Calculated properties

Calculations on the reaction [C2HN3]H* + RuO4 → [C2HN3]ORuO2(OH)* at a full inhibitor layer of 1,2,4-triazole (bound by triazole + OH* → C2H2N3* + H2O; 3.4 per nm²) on amorphous SiO2 film surface with an areal OH density of 4.1/nm² (1.45 nm² surface unit cell) with rev-vdW-DF2//r2SCAN+rVV10 (remark: not checked against measurements; one patch of a glass that a learned potential made; the slab has a lower form) yield a transition-state energy relative to the separated reactants of 0.69 eV, a surface reaction barrier starting from the adsorbed state of 1.06 eV and a reaction energy from the separated reactants to the adsorbed products of -1.28 eV.